## quadruple perovskite CaCu$_{3}$Ti$_{4}$O$_{12}$
r2SCAN results
net magnetic moment: 0.0 μB/atom

## trigonal Li$_{2}$CaO$_{2}$ [P$\bar{3}$m1]
r²SCAN+rVV10 results
shear modulus: 77 GPa
Young's modulus: 184 GPa

## rhombohedral Al$_{2}$CS [R$\bar{3}$m]
diffusion Monte Carlo on cohesion (with LDA's fixed nodes) results
cohesive energy by diffusion Monte Carlo: 5.14 eV per atom

## SbAsS3 [Pnma], (103) surface
r²SCAN+rVV10 results
surface energy: 0.2 J/m2

## NiPd [R-3m], (01-12) surface
r2SCAN results
surface energy: 1.6 J/m2

## CaO
derived from diffusion Monte Carlo on cohesion (with LDA's fixed nodes) and from the RPA on formation and cohesion (on r²SCAN's orbitals) results
shortfall of the RPA's cohesive energy: 0.29 eV per atom

## orthorhombic Y$_{3}$MgN [Imma]
r2SCAN results
density: 4.37 g/cm³
energy above competing phases: 0 meV/atom
cohesive energy: 4.60 eV/atom
states at Fermi level: 0.52 per eV per atom

## NiRu3Ga4 [Pmmm]
r2SCAN results
density: 10.12 g/cm³
energy above competing phases: 3 meV/atom
cohesive energy: 4.75 eV/atom
states at Fermi level: 0.34 per eV per atom